Mo substituting for Al at the Σ5 (210)[001] symmetric tilt grain boundary in L1_2-Al$_{3}$Sc, solute concentration at the boundary of 1 atom/1.12 nm² by RPBE (remark: not checked against measurements) → segregation energy at the most stable site, relative to a substitutional site in bulk Al$_{3}$Sc (negative = favorable segregation) -0.75 eV